DFT results

## ordered Cd0.625Hg0.375S [P3m1]
GLLB-SC results
conduction-band effective mass: 0.11 m_0

## ZnNiO2 [R3m], moments alternating up-down-up-down
DFT (PBEsol) results
remark: doubtful
magnetic energy difference E − E(FM start): 99.48 meV per Ni atom